Computed values

gas-phase dissociative electron attachment e⁻ + AlH(NMe2) → AlH + NMe2⁻ by CCSD(T)//ωB97X-D3(BJ) (remark: not checked against measurements) => thermochemical onset at 0 K 2.00 eV
germanium (Ge) (#227), ordered alloy with Si substituting for 1 of 8 Ge atoms, Ge$_{7}$Si (P-43m), uncharged cell by RPBE => average cell edge a reduced to the host unit cell 5.767 Å
amorphous multicomponent oxide with In, Ga and Zn cations in a mole ratio of 3:1:2, O atom (neighbours Ga at 1.86 Å (which has 4 O), Zn at 1.87 Å (4 O), In at 2.16 Å (5 O); 3.18 Å from the defect) at an O vacancy (charge +1; the missing O was bonded to 1 In and 2 Zn; nearest metals In at 2.0 Å, Zn at 2.1 Å, Zn at 2.2 Å, In at 3.3 Å and Ga at 3.5 Å) by HSE06 on r2SCAN geometries (remark: not checked against measurements; a learned potential made the glass; this form is never the stable one in HSE06) => ¹⁷O Fermi contact term -45.2 MHz, ¹⁷O hyperfine tensor eigenvalue closest to zero -30.0 MHz, intermediate-magnitude principal component of the oxygen-17 hyperfine interaction -30.0 MHz, ¹⁷O hyperfine principal value (largest in magnitude) -75.5 MHz
amorphous InGaZnO4 of low density (5.24 g/cm³), O atom (neighbours Ga at 1.80 Å (which has 4 O), Zn at 1.95 Å (4 O), Ga at 1.95 Å (5 O)), defect-free, quenched sample 2, 1 eV broadening, energy scale calibrated to ZnO's measured peak by r2SCAN with a full core hole (remark: such values missed their lab check; a learned potential made the glass) => leading-edge position of the O K-edge XAS at σ$_{abs}$ = 0.25 Mb 532.41 eV, centre of gravity of the oxygen K-edge X-ray absorption spectrum over 528–548 eV 538.50 eV, energy position E$_{max}$ of the only O K-edge XAS maximum 535.1 eV
BAs (F-43m), coherent twin boundary on (111), a rotation twin, under 3% tensile strain along the plane's normal, counting the work against that constant stress by LDA on r2SCAN geometries => potential energy offset for electrons across the fault, cation-face side minus anion-face side -0.015 eV
Ti on Mo's site beside an adatom of H in free-standing monolayer 2H-MoS2 by HSE06 hybrid DFT (remark: the same atoms are lower as another defect; a lower bound, as the guest's own compounds aren't counted; not checked against measurements) => formation energy of the uncharged defect under molybdenum-rich conditions, with titanium from hexagonal close-packed titanium and hydrogen from H$_{2}$ gas 0.02 eV, formation energy of the uncharged defect under sulfur-rich conditions, with titanium from hexagonal close-packed titanium and hydrogen from H$_{2}$ gas -2.90 eV
aqueous cleavage of the Si-F bond of Si(OSiH3)3-F (a cluster model of fluorinated SiO2) by water (helped by F⁻), 3 added explicit waters, c(etchant) = 1 mol/L, along the associative path by r2SCAN-D4/SMD//B3LYP-D4 (remark: this method missed its lab check) => relative Gibbs energy of the pre-reactive complex (25 °C, separated reactants as zero) 16.9 kJ/mol, first transition-state free energy referenced to the reactants at infinite separation (silicon–oxygen bond formation, 25 °C) 46.8 kJ/mol, free-energy difference at 25 °C (first intermediate, an adduct, minus separated reactants) 28.2 kJ/mol, free energy of the second transition state (2 hydrogen transfers) with respect to the isolated reactants at 25 °C 33.5 kJ/mol, ΔG of the second intermediate vs. separated reactants (adduct, 25 °C) 31.3 kJ/mol, ΔG‡ for Si-F bond cleavage via TS3 measured from the separated reactants at 25 °C 48.4 kJ/mol
gaseous InBr, name: indium monobromide by PBE0-D3(BJ)//ωB97X-D3(BJ) (remark: not checked against measurements) => vertical ionization energy 9.15 eV, adiabatic IE 9.14 eV, EA_vert 0.48 eV, EA (adiabatic) 0.60 eV, VDE of the anion 0.65 eV